DFT results

formula & case & method & remark & result \\
\hline
reaction Ru(CH2CHCHCH2)(PhEt)* → Ru(CH2CHCHCH)(PhEt)* + H* on Ru(10-15) precovered with 5.9 O per nm² & 1.69 nm² cell, PhEt: ethylbenzene & RPBE//rev-vdW-DF2 & the layer rearranges into a higher form than its reference, and a lower one may exist; the search may have missed a lower arrangement of the layer & activation barrier from the adsorbed reactant 0.88 eV; energy of the transition state relative to the gas-phase reactant 0.84 eV \\
decomposition of CH$_{3}$OH* into CH$_{2}$OH* and H* over Ir(111) with MeCp preadsorbed at 1.9 × 10¹⁴ cm⁻² & 1.61 nm² cell & rev-vdW-DF2 & this method missed its lab check on clean surfaces' barriers & activation barrier from the adsorbed reactant 0.76 eV; reverse activation barrier from the separately adsorbed products 0.88 eV \\
the reaction N2O* → NO* + N* on Rh(111) precovered with 1.3 hfac per nm² & 1.57 nm² cell, hfac: hexafluoroacetylacetonate & rev-vdW-DF2 & this method missed its lab check on clean surfaces' barriers & activation barrier from the adsorbed reactant 0.18 eV; reverse activation barrier from the separately adsorbed products 2.12 eV; energy of the transition state relative to the gas-phase reactant -0.31 eV \\
dissociation HCOOH* → HCOO* + H* on the Mo(110) surface precovered with 1.1 toluene molecules per nm² & 1.75 nm² cell & RPBE//rev-vdW-DF2 & - & activation barrier from the adsorbed reactant 0.61 eV; reverse activation barrier from the separately adsorbed products 1.75 eV \\